Simulation summary

With r2SCAN, we obtain for Rh3Pd3Zn3In2Ga (Cmm2, #35) a density of states within about 0.4 eV of the Fermi energy of 0.337 states/eV per atom and a highest Γ-point phonon frequency of the simulation cell of 221.5 cm^-1.
With r2SCAN+rVV10, we obtain for Mn3ZnO4 (P-43m, #215) (remark: not the ground state) a density of states within about 0.4 eV of the Fermi energy of 0.148 states/eV per atom, a DOS spin polarization near E_F of 98.57 %, a largest on-site spin moment of 4.207 μ_B and an energy relative to the composition-weighted average of ZnO and MnO in their F-43m forms of -10.23 meV per atom.
Calculations on Ti3V3C4Si2 (P3m1, #156) (on the lattice of Ti3Ta3C4Si2) with PBEsol yield a density of states within about 0.4 eV of the Fermi energy of 0.496 states/eV per atom.
With mBEEF, we obtain for Ni2Al3 (I4/mmm, #139) a density of states within about 0.4 eV of the Fermi energy of 0.255 states/eV per atom.
With PBEsol, we obtain for SnMo3S6Te2 (P3m1, #156) a density of states within about 0.4 eV of the Fermi energy of 0.141 states/eV per atom.
Calculations on Ti6W3NiPd2 (Immm) with optPBE-vdW yield a density of states within about 0.4 eV of the Fermi energy of 0.649 states/eV per atom.
Calculations on In2Sc3P4N (Cm, #8) with HSE12s yield a density of states within about 0.4 eV of the Fermi energy of 0.119 states/eV per atom.
Calculations on HfMoGa (P4/nmm) with r2SCAN+D3(BJ) yield a density of states within about 0.4 eV of the Fermi energy of 0.399 states/eV per atom.
Calculations on Ca2LaAlO (P4/mmm) with HSE06 yield a density of states within about 0.4 eV of the Fermi energy of 0.194 states/eV per atom.
With HSE06, we obtain for CoNiTe4 (P2/m, #10) a density of states within about 0.4 eV of the Fermi energy of 0.276 states/eV per atom.
With LDA, we obtain for NaAuF2 (P21/m, #11) a density of states within about 0.4 eV of the Fermi energy of 0.286 states/eV per atom.
With HSE12, we obtain for Pt4Pd5Au3 (Cm, #8) a density of states within about 0.4 eV of the Fermi energy of 0.691 states/eV per atom.
With r2SCAN, we obtain for Sn2CAs4 (Aea2, #41) a density of states within about 0.4 eV of the Fermi energy of 0.175 states/eV per atom.
Calculations on FeGe2 (Fmmm) with r2SCAN yield a density of states within about 0.4 eV of the Fermi energy of 0.314 states/eV per atom, a highest Γ-point phonon frequency of the simulation cell of 308.6 cm^-1 and a largest on-site spin moment of 2.060 μ_B. As measured, FeGe2 (I4/mcm) has an ordered moment of 1 μB (for Fe, 4.2 K, approximate).
With r2SCAN, we obtain for MnAg3S4 (I-42m, #121) a density of states within about 0.4 eV of the Fermi energy of 0.411 states/eV per atom, a DOS spin polarization near E_F of 60.43 %, a Voigt–Reuss–Hill shear modulus of 8.92 GPa, a polycrystalline Young's modulus (Hill) of 25.55 GPa, an elastic modulus C11 of 76.20 GPa and an elastic modulus C12 of 60.65 GPa.
With SCAN+rVV10, we obtain for BaCaSr4In2O2 (I4/mmm, #139) a density of states within about 0.4 eV of the Fermi energy of 0.618 states/eV per atom.